DD-PBE0 run on oxygen vacancy in amorphous In–Zn–O (In:Zn = 1:5) (remark: a learned potential made the glass; not checked against measurements) finished: standard deviation over samples of the long-range migration barrier from the deepest site, charge +2 = 0.25 eV